Calculated properties

[r²SCAN+rVV10] Hg2NiPdS4 [C2/c, #15]: formation energy from the elements = -0.3 eV/atom
[GGA-PBE] Rb2ZrI6 [Fm-3m, #225]: density = 4.09 g/cm³, formation energy ΔEcp relative to the most competing phases = -24 meV atom⁻¹, cohesive energy Ec = 2.96 eV/atom
[r²SCAN] LaCdPb [P-62m, #189]: formation energy from the elements = -0.5 eV/atom
[PBEsol, Reuss's bound at 300 K] Pr3Ta2N6 [I4/mmm, #139]: PBEsol Reuss bulk modulus KR at 300 K = 171.4 GPa
[r²SCAN] CsTaB2O6 [C2/m, #12]: formation energy from the elements = -2.7 eV/atom
[r²SCAN] WMn2B [I4/mcm, #140]: average volume per atom = 13 A^3/atom
[r²SCAN] RbCr2H5S [Amm2, #38]: maximum local magnetic moment = 2.03 μB, saturation magnetisation μ_0M_s = 0.00 T, energy of the lowest non-ferromagnetic order relative to the ferromagnetic state = -250.6 meV per magnetic atom
[r²SCAN] CaZnF4 [I41/a]: elastic shear modulus = 18 GPa, E = 50 GPa
[r²SCAN+U] SrV4O9 [P4/n, #85]: maximum local magnetic moment = 0.70 μB, saturation magnetisation μ_0M_s = 0.00 T, energy of the lowest non-ferromagnetic order relative to the ferromagnetic state = -3 meV per magnetic atom
[HSE] Rb2BaCr2O8 [R-3m, #166]: calculated minimum direct band gap = 4.65 eV
[HSE] SrSnS2 [Cc]: calculated minimum direct band gap = 1.21 eV
[r²SCAN] HfCoGa [P-62m]: maximum local magnetic moment = 0.90 μB, saturation magnetisation μ_0M_s = 0.07 T, magnitude of the spin polarization at the Fermi level = 0.0 %, energy of the lowest non-ferromagnetic order relative to the ferromagnetic state = -20.3 meV per magnetic atom